{"compound": "Mg₂Cu₃Ge", "space_group": "R3̄m", "method": "r2SCAN", "volume-specific absorption cross-section σ_abs/V of a small sphere in H₂O (400–700 nm) [μm²/μm³]": 15, "volume-specific absorption cross-section σ_abs/V of a small sphere in H₂O (700–1350 nm) [μm²/μm³]": 3.0}